DFT results

alpha-elemental chromium
functional: DFT (PBEsol)
lattice parameter a: 2.813 Å
ρ_calc: 7.762 g/cm^3
nearest-neighbor distance averaged over all atoms: 2.436 Å
smallest interatomic separation: 2.436 Å
measured: a = 2.885 Å (α, cI2, 298 K), density 7.1 g/cm³ (given as specific gravity)

Na2Ga2Se3 [C2/m], Cl substituting for Se (site 1 of 2), 1 in 12
functional: PET-OMat-S (machine-learned potential)
substitutional energy: -0.28 eV

HfZrSe6 [Pm], sheet, 1 layer
functional: PET-OMAD-S (machine-learned potential)
remark: doubtful: it includes the strain energy of another functional's geometry
formation energy from the elements: -1.06 eV/atom

TaAl [R-3m], (11-20) surface, 7.3 Å film
functional: DFT (PBE)
surface energy: 1.91 J m-2

Ga2AsSb [P3m1], (11-20) surface, 4.2 Å film
functional: r2SCAN meta-GGA
surface energy: 0.43 J m-2

α-cristobalite-like carbon dioxide (001) surface [P4₁2₁2], 5.6 Å slab
functional: r2SCAN meta-GGA
ionization energy: 9.50 eV

YScInN3 [Imm2], (010) surface, 7.1 Å film
functional: HSE06 hybrid DFT
theoretical band-gap energy: 2.26 eV

HfZr2TiO8 [P-42m], La substituting for Zr, 1 in 4
functional: revTPSS
net spin magnetic moment per cell: 1 μ_B
maximum atom-resolved spin moment: 0.115 μ_B

Al₂Zr₅C₃ [R3̄m], N-for-C substitution (N_C) (site 1 of 2), 1-in-9 replacement
functional: DFT-LDA
density of states within about 0.4 eV of the Fermi energy: 0.334 states/eV per atom

GeSi₃ [R3̄]
functional: DFT (PBE)
density of states within about 0.4 eV of the Fermi energy: 0.138 states/eV per atom

VNbTaN₃ [P3m1], neutral antisite vanadium on the Ta sublattice, 24-atom supercell, referenced to the pure elements
functional: DFT-LDA
defect formation enthalpy ΔH_f: 0.05 eV

Ge₂BiSbS₅ [Cm]
functional: r2SCAN meta-GGA
remark: doubtful: the cell and its end members may not have kept one structure
alloy formation enthalpy from the Cm parent compounds Ge₂Sb₂S₅ and Ge₂Bi₂S₅: 1.657 meV per atom

Ag₃Al [Pm3̄m]
functional: DFT (PBE)
density of states within about 0.4 eV of the Fermi energy: 0.304 states/eV per atom
G_Hill: 26.97 GPa
Hill-averaged Young's modulus: 74.01 GPa
mixing energy relative to Al and Ag in the Fm3̄m structure: -52.63 meV per atom
Poisson's ratio ν_H in the Hill approximation: 0.372
longitudinal sound speed in the polycrystalline material: 3.947 km/s

KRbGeF₆ (112̄0) surface [P3m1], 11.7 Å slab
functional: PET-MAD-S 1.6 (machine-learned potential)
surface energy: 0.42 J m-2

SnSi₃Ge₂N₈ [Pm]
functional: r2SCAN meta-GGA
effective mass of electrons: 0.37 m₀

WSSe [Cm], sheet, 1 layer
functional: HSE06@PBE
remark: doubtful
ionization energy: 5.96 eV

Hf₄CN [Cmmm]
functional: SevenNet-l3i5 (machine-learned potential)
volume per atom: 15.9 Å^3/atom

CuMgP [Pnma], neutral antisite P on the Cu sublattice (P_Cu), 24-atom supercell, referenced to the pure elements
functional: DFT (PBEsol)
defect formation enthalpy ΔH_f: 2.44 eV

Bi₂MnSe₂Te₂ [R3̄m], free-standing 2D crystal, N = 2 layers
functional: DFT-LDA
electron affinity: 4.63 eV

Ta4Zn5 [I4/mmm], neutral Ta-on-Zn antisite (14-fold site), 27-atom cell
functional: DFT (PBE)
average outward breathing displacement of the defect's nearest neighbours: 0.009 Å
maximum host-atom displacement: 0.188 Å

GaRhHf [P6̄2m]
functional: PET-OMAD-S (machine-learned potential)
formation energy from the elements: -0.84 eV/atom

Na2Te [Fm-3m], (110) surface, 10.2 Å film
functional: DFT (PBE)
theoretical band-gap energy: 2.14 eV

SnPb₂Cs₄GeI₁₂ [Pm]
functional: DFT-LDA
hole eff. mass (directional harmonic avg.): 1.046 m₀
alloy formation enthalpy from the Pmc21 parent compounds Cs₂PbSnI₆ and Cs₂PbGeI₆: 0.430 meV per atom

AlGaInAs₃ [P3m1]
functional: DFT (PBE)
lattice parameter a: 4.165 Å
c lattice constant: 10.22 Å
ρ_calc: 4.719 g/cm^3
nearest-neighbor distance averaged over all atoms: 2.511 Å
smallest interatomic separation: 2.481 Å